tantalum niobium tungsten carbide (Ta4NbW3C4) [Pm] | MACE-MPA-0 (machine-learned potential) | frequency of the lowest Γ-point optical mode (negative values denote imaginary frequencies) 76.36 cm⁻¹